DFT results

tetragonal niobium phosphide (No. 109), neutral niobium vacancy (VNb), 36-atom simulation cell, P-rich chemical potentials by PET-OMAD-S (machine-learned potential) → formation energy E_f 1.69 eV